Calculations on hexagonal CrMoSe₂S₂ in P-6m2 with Boltzmann equation in r²SCAN+rVV10 yield an off-diagonal share of the lattice thermal conductivity at 300 K from r2SCAN Boltzmann transport of 0.00 % and a mode-averaged phonon linewidth normalized by frequency at 300 K in r2SCAN with van der Waals corrections of 0.4 %.
Calculations on CsHgSbTe3 in Pmn21 with Boltzmann equation in r²SCAN yield an off-diagonal share of the lattice thermal conductivity at 300 K from r2SCAN Boltzmann transport of 39.00 %, a ratio of maximum to minimum directional lattice thermal conductivity at 300 K from the Boltzmann transport equation with the r2SCAN functional of 1.17, a smallest principal value of the lattice thermal conductivity tensor at 300 K from the Boltzmann transport equation with r²SCAN of 0.23 W m⁻¹ K⁻¹, an average relative linewidth ⟨Γ/ω⟩ at 300 K from the r2SCAN phonon Boltzmann equation of 6.80 % and an isotropic average of the lattice thermal conductivity at 300 K at the r2SCAN level of 0.25 W m⁻¹ K⁻¹.
Calculations on BaLa2ZnS5 in I4/mcm with Boltzmann equation in r²SCAN yield an off-diagonal share of the lattice thermal conductivity at 300 K from r2SCAN Boltzmann transport of 18.24 %, a ratio of maximum to minimum directional lattice thermal conductivity at 300 K from the Boltzmann transport equation with the r2SCAN functional of 1.01, a smallest principal value of the lattice thermal conductivity tensor at 300 K from the Boltzmann transport equation with r²SCAN of 1.39 W m⁻¹ K⁻¹, an average relative linewidth ⟨Γ/ω⟩ at 300 K from the r2SCAN phonon Boltzmann equation of 3.43 % and a r2SCAN BTE lattice thermal conductivity at 300 K, averaged over x, y and z of 1.39 W m⁻¹ K⁻¹.
With Boltzmann equation in r²SCAN, we obtain for orthorhombic AlSiCN in Pmc2₁ an off-diagonal share of the lattice thermal conductivity at 300 K from r2SCAN Boltzmann transport of 0.80 %, a ratio of maximum to minimum directional lattice thermal conductivity at 300 K from the Boltzmann transport equation with the r2SCAN functional of 1.44, a minimum over directions of the r2SCAN lattice thermal conductivity (LTC) at 300 K of 194.6 W m⁻¹ K⁻¹, an average relative linewidth ⟨Γ/ω⟩ at 300 K from the r2SCAN phonon Boltzmann equation of 0.17 % and a r2SCAN BTE lattice thermal conductivity at 300 K, averaged over x, y and z of 233.49 W m⁻¹ K⁻¹.